B7N4P3 [I-4m2], +3% uniaxial strain along [100] by HSE06 → cell volume per atom 8.2 Å³/atom